revTPSS gives zinc blende niobium nitride an electronic density of states near the Fermi level (within about 0.2 eV) of 0.708 states/eV per atom, a mean Fermi velocity ⟨vF⟩ of 3.596 10⁵ m/s and a ΔE relative to the WZ phase of 65.76 meV per atom.
r2SCAN+D3(BJ) predicts that molybdenum mononitride (I4/mmm, no. 139) has an electronic density of states near the Fermi level (within about 0.2 eV) of 0.443 states/eV per atom, a mean Fermi velocity ⟨vF⟩ of 4.896 10⁵ m/s and a relative energy vs. the P63mc polymorph of 282.5 meV per atom.
r2SCAN+rVV10 gives Ni3Cu3Sn2 (Pmm2) (+4.5% shear strain between [010] and [001]) an electronic density of states near the Fermi level (within about 0.2 eV) of 0.512 states/eV per atom.
DFT-LDA predicts that NbMoCN (P3m1, no. 156) (+1.5% axial strain in the [0001] direction) has an electronic density of states near the Fermi level (within about 0.2 eV) of 0.364 states/eV per atom and a mean Fermi velocity ⟨vF⟩ of 3.199 10⁵ m/s.
DFT (PBEsol) gives GdPt2Si2 (I4/mmm) an electronic density of states near the Fermi level (within about 0.2 eV) of 0.651 states/eV per atom, a spin polarization near the Fermi level of -13.73 % and a highest spin moment of any atom of 6.958 μ_B.
SCAN gives simple cubic bismuth an electronic density of states near the Fermi level (within about 0.2 eV) of 0.541 states/eV per atom and a mean Fermi velocity ⟨vF⟩ of 17.25 10⁵ m/s.
DFT (r2SCAN) gives PtPd (Pm-3m) (on the lattice of CoPd) an electronic density of states near the Fermi level (within about 0.2 eV) of 0.914 states/eV per atom and a mean Fermi velocity ⟨vF⟩ of 6.199 10⁵ m/s.
DFT (PBEsol) gives Au2GeP2 (Cmcm) (remark: doubtful) an electronic density of states near the Fermi level (within about 0.2 eV) of 0.300 states/eV per atom.
MS2 gives Zr2P3I3 (Pm, no. 6) an electronic density of states near the Fermi level (within about 0.2 eV) of 0.199 states/eV per atom.
DFT (PBE) predicts that SiWSe5 (I4mm, no. 107) has an electronic density of states near the Fermi level (within about 0.2 eV) of 0.402 states/eV per atom.
rSCAN gives WMoN2 (P-6m2, no. 187) (+2% (0001) biaxial strain, out-of-plane dimension fixed) an electronic density of states near the Fermi level (within about 0.2 eV) of 0.571 states/eV per atom and a mean Fermi velocity ⟨vF⟩ of 5.919 10⁵ m/s.
r2SCAN+D3(BJ) gives GaB2N2P (P3m1, no. 156) an electronic density of states near the Fermi level (within about 0.2 eV) of 0.124 states/eV per atom.
AM05 gives PtNi3Al4 (Pm, no. 6) an electronic density of states near the Fermi level (within about 0.2 eV) of 0.351 states/eV per atom.
r2SCAN+rVV10 predicts that NbTiGe2 (Cmmm) has an electronic density of states near the Fermi level (within about 0.2 eV) of 0.463 states/eV per atom and a mean Fermi velocity ⟨vF⟩ of 4.471 10⁵ m/s.
DFT (PBE) gives Ti3PtSi4 (Pm, no. 6) (-1% (001) biaxial strain) an electronic density of states near the Fermi level (within about 0.2 eV) of 0.608 states/eV per atom.
DFT (r2SCAN) gives 1T-vanadium ditelluride (P-3m1, no. 164) an electronic density of states near the Fermi level (within about 0.2 eV) of 0.647 states/eV per atom, a mean Fermi velocity ⟨vF⟩ of 2.182 10⁵ m/s, a spin polarization near the Fermi level of 73.72 % and a highest spin moment of any atom of 1.592 μ_B.
DFT (PBEsol) gives Y2Mn2O3S3 (P-4m2, no. 115) an electronic density of states near the Fermi level (within about 0.2 eV) of 0.433 states/eV per atom and a highest spin moment of any atom of 2.816 μ_B.
LAK predicts that AlBNP (R3m, no. 160) has an electronic density of states near the Fermi level (within about 0.2 eV) of 0.139 states/eV per atom.
DFT (PBEsol) gives Cd5S2Se3 (C2/m) an electronic density of states near the Fermi level (within about 0.2 eV) of 0.132 states/eV per atom.
DFT-LDA predicts that TaMoC2 (P4/mmm) has an electronic density of states near the Fermi level (within about 0.2 eV) of 0.460 states/eV per atom and a mean Fermi velocity ⟨vF⟩ of 6.806 10⁵ m/s.
PW91 predicts that NbCrSi (P-62m, no. 189) (at the lattice parameters of NbCrGe) has an electronic density of states near the Fermi level (within about 0.2 eV) of 0.550 states/eV per atom.
WC gives L12 trinickel silicide (pressurized to 10 GPa) (remark: doubtful) an electronic density of states near the Fermi level (within about 0.2 eV) of 0.433 states/eV per atom.
PBE+D3(BJ) gives HfTiSe4 (C2/m, no. 12) an electronic density of states near the Fermi level (within about 0.2 eV) of 0.206 states/eV per atom.
DFT-LDA gives LiFeS2 (P-3m1, no. 164) (shear strain of +5.4% between the [0001] and [1-100] directions) an electronic density of states near the Fermi level (within about 0.2 eV) of 0.884 states/eV per atom, a mean Fermi velocity ⟨vF⟩ of 1.428 10⁵ m/s, a spin polarization near the Fermi level of -76.98 %, a highest spin moment of any atom of 0.849 μ_B, an E_strained − E_unstrained of 5.780 meV per atom and a stress in shear of 2.505 GPa.